DFT results

[r²SCAN+rVV10] TaK2I2Br4 (space group P-1, triclinic): electron density of states mass = 3.1 m_e, effective density of conduction states at 300 K = 1.3e+20 per cm³, distance to the next conduction band of its spin = 0.06 eV, hole mass = 4.4 m_e, hole density of states mass = 5.4 m_e, effective density of valence states at 300 K = 3.2e+20 per cm³
[DFT (r2SCAN)] Ga3PtPdBa (space group Cmcm, orthorhombic): formation energy = -0.7 eV per atom